First-principles data

Within r2SCAN+rVV10, wurtzite-type Al0.75Sc0.25N doped with zinc on 8.33% of the cation sites and oxygen on 8.33% of the anion sites (stress-free, one quasi-random Al32Sc12Zn4N44O4 cell) is found to have a static permittivity perpendicular to c (at fixed strain) of 9.22 and a static permittivity along c (at fixed strain) of 12.61.

wurtzite GaN with 6.25% Be on the cation sublattice compensated by V_N on 2.08% of N sites (stress-free, one quasi-random Ga45Be3N47 cell) was studied in LDA (remark: not checked against measurements), where its static permittivity perpendicular to c (at fixed strain) equals 9.79 and its static permittivity along c (at fixed strain) equals 10.74.